Computed values

Calculations on the (110) facet of C1 N2 Nb2 Ta1 (I4mm, #107) (8.8 Å thick film) with LDA (remark: doubtful: it includes the strain energy of another functional's geometry) yield a surface energy per unit area of 1.7 J/m2.